{"compound": "BaZnIn", "space_group": "C2/m", "method": "LDA", "density of states N(E) averaged over approximately E_F ± 0.2 eV [states/eV per atom]": 0.815}
{"compound": "AuAgBr5", "space_group": "C2/m", "system": "(100) plane strained biaxially by +0.8%", "method": "vdW-DF-cx", "density of states N(E) averaged over approximately E_F ± 0.2 eV [states/eV per atom]": 0.507}
{"compound": "Pt2Ni3Pb4", "space_group": "P3m1", "system": "on the lattice of Pt2Ni3Sn4", "method": "HSE", "density of states N(E) averaged over approximately E_F ± 0.2 eV [states/eV per atom]": 0.352}
{"compound": "Mg2Y3Sn", "space_group": "P-3m1", "method": "GGA-PBEsol", "density of states N(E) averaged over approximately E_F ± 0.2 eV [states/eV per atom]": 0.741}
{"compound": "VRe7", "space_group": "P4/mmm", "method": "r²SCAN", "density of states N(E) averaged over approximately E_F ± 0.2 eV [states/eV per atom]": 0.815, "VRH shear modulus G [GPa]": 146.7, "polycrystalline Young's modulus (Hill) [GPa]": 387.9, "C11 [GPa]": 577.9, "C12 [GPa]": 217.2, "C13 [GPa]": 299.5}
{"compound": "antimony telluride", "space_group": "I41md", "method": "PBEsol+D3", "density of states N(E) averaged over approximately E_F ± 0.2 eV [states/eV per atom]": 0.195}
{"compound": "tin ditelluride", "space_group": "P63mc", "method": "r2SCAN+rVV10", "density of states N(E) averaged over approximately E_F ± 0.2 eV [states/eV per atom]": 0.347}
{"compound": "Mg2RuCu", "space_group": "P4/mmm", "method": "HISS", "density of states N(E) averaged over approximately E_F ± 0.2 eV [states/eV per atom]": 0.299, "average band velocity magnitude at E_F [10⁵ m/s]": 6.216}
{"compound": "Li2PdAl", "space_group": "F-43m", "method": "AM05", "density of states N(E) averaged over approximately E_F ± 0.2 eV [states/eV per atom]": 0.365, "average band velocity magnitude at E_F [10⁵ m/s]": 8.591, "VRH shear modulus G [GPa]": 33.41, "polycrystalline Young's modulus (Hill) [GPa]": 87.07, "C11 [GPa]": 95.19, "C12 [GPa]": 62.91}
{"compound": "BaZn2Bi2", "space_group": "P-3m1", "method": "HSE", "density of states N(E) averaged over approximately E_F ± 0.2 eV [states/eV per atom]": 0.042}
{"compound": "Nb4CrFe3", "space_group": "P4/mmm", "method": "r2SCAN-L", "density of states N(E) averaged over approximately E_F ± 0.2 eV [states/eV per atom]": 0.799, "spin polarisation near the Fermi level [%]": 52.26, "highest spin moment of any atom [μB]": 1.351}
{"compound": "MnCu4Al5", "space_group": "P4/mmm", "method": "MS-PBEl", "density of states N(E) averaged over approximately E_F ± 0.2 eV [states/eV per atom]": 0.256, "highest spin moment of any atom [μB]": 1.185}
{"compound": "MgScInAl", "space_group": "Pmmm", "method": "r2SCAN+SOC", "density of states N(E) averaged over approximately E_F ± 0.2 eV [states/eV per atom]": 0.306, "average band velocity magnitude at E_F [10⁵ m/s]": 7.597}
{"compound": "NbCo2Pb", "space_group": "Fm-3m", "system": "lattice parameters set to NbCo2Sn values", "method": "SCAN", "density of states N(E) averaged over approximately E_F ± 0.2 eV [states/eV per atom]": 0.345, "average band velocity magnitude at E_F [10⁵ m/s]": 3.418, "spin polarisation near the Fermi level [%]": 91.26, "highest spin moment of any atom [μB]": 1.430}
{"compound": "Ti6O", "space_group": "P-31m", "method": "TM", "density of states N(E) averaged over approximately E_F ± 0.2 eV [states/eV per atom]": 0.721}
{"compound": "ScPdSn", "space_group": "P-62m", "system": "[0001] axis strained by +2%, remaining dimensions unchanged", "method": "AM05", "density of states N(E) averaged over approximately E_F ± 0.2 eV [states/eV per atom]": 0.384}
{"compound": "AgIn3N2Se2", "space_group": "P-4m2", "method": "SG4", "density of states N(E) averaged over approximately E_F ± 0.2 eV [states/eV per atom]": 0.175}
{"compound": "Ti2InSi", "space_group": "P4/mmm", "method": "TPSS", "density of states N(E) averaged over approximately E_F ± 0.2 eV [states/eV per atom]": 0.546, "average band velocity magnitude at E_F [10⁵ m/s]": 3.414}
{"compound": "TiNi3Al5", "space_group": "Imm2", "method": "OFR2", "density of states N(E) averaged over approximately E_F ± 0.2 eV [states/eV per atom]": 0.574}
{"compound": "CdIrF6", "space_group": "R-3", "method": "LDA", "density of states N(E) averaged over approximately E_F ± 0.2 eV [states/eV per atom]": 0.840, "spin polarisation near the Fermi level [%]": -80.26}
{"compound": "Ni2AgSn6", "space_group": "C2/m", "system": "(001) plane strained biaxially by -0.75%", "method": "vdW-DF-cx", "density of states N(E) averaged over approximately E_F ± 0.2 eV [states/eV per atom]": 0.445}
{"compound": "RuAg2Cu3", "space_group": "P3m1", "system": "(0001)-plane biaxial strain: +2.4%, cell clamped out of plane", "method": "GGA-PBEsol", "density of states N(E) averaged over approximately E_F ± 0.2 eV [states/eV per atom]": 0.646, "spin polarisation near the Fermi level [%]": 2.27, "avg. in-plane stress (+ = tension) [GPa]": 8.381}
{"compound": "Ag3Pd2Sn", "space_group": "C2", "system": "at a pressure of 10 GPa", "method": "r2SCAN+SOC", "density of states N(E) averaged over approximately E_F ± 0.2 eV [states/eV per atom]": 0.307}
{"compound": "CrRh5", "space_group": "P4/mmm", "method": "MS-B86bl", "density of states N(E) averaged over approximately E_F ± 0.2 eV [states/eV per atom]": 1.050}
{"compound": "WGe2", "space_group": "I4/mmm", "system": "+3.6% biaxial strain in the (001) plane, other dimensions held", "method": "optB88-vdW", "density of states N(E) averaged over approximately E_F ± 0.2 eV [states/eV per atom]": 0.360, "average band velocity magnitude at E_F [10⁵ m/s]": 3.918, "E(ε) − E(0) [meV atom⁻¹]": 45.10, "avg. in-plane stress (+ = tension) [GPa]": 11.38}
{"compound": "CaSrV2O6", "space_group": "I-42m", "system": "at a pressure of 4 GPa", "method": "GGA-PBEsol", "density of states N(E) averaged over approximately E_F ± 0.2 eV [states/eV per atom]": 0.317}
{"compound": "ordered HfSi0.5Ge0.5", "space_group": "Pmmm", "method": "revTPSS", "density of states N(E) averaged over approximately E_F ± 0.2 eV [states/eV per atom]": 0.446, "average band velocity magnitude at E_F [10⁵ m/s]": 4.798}
{"compound": "ZrIrGa5", "space_group": "P4/mmm", "system": "(001)-plane biaxial strain: +2%, cell clamped out of plane", "method": "r²SCAN", "density of states N(E) averaged over approximately E_F ± 0.2 eV [states/eV per atom]": 0.367, "avg. in-plane stress (+ = tension) [GPa]": 4.903}
{"compound": "TaMoCo4Al2", "space_group": "P4/mmm", "method": "r²SCAN", "density of states N(E) averaged over approximately E_F ± 0.2 eV [states/eV per atom]": 0.297, "spin polarisation near the Fermi level [%]": 93.57, "highest spin moment of any atom [μB]": 1.245}
{"compound": "Ti3InO", "space_group": "Cmcm", "system": "at 3 GPa", "method": "r²SCAN", "density of states N(E) averaged over approximately E_F ± 0.2 eV [states/eV per atom]": 0.550}
{"compound": "V5MnFe4", "space_group": "P4/mmm", "system": "(001) plane strained biaxially by +1.5%", "method": "GGA-PBEsol", "density of states N(E) averaged over approximately E_F ± 0.2 eV [states/eV per atom]": 1.201, "spin polarisation near the Fermi level [%]": 55.68, "highest spin moment of any atom [μB]": 0.914, "E(ε) − E(0) [meV atom⁻¹]": 4.725, "avg. in-plane stress (+ = tension) [GPa]": 4.320}
{"compound": "Zr4PtIn3", "space_group": "P4/mmm", "method": "rVV10", "density of states N(E) averaged over approximately E_F ± 0.2 eV [states/eV per atom]": 0.730}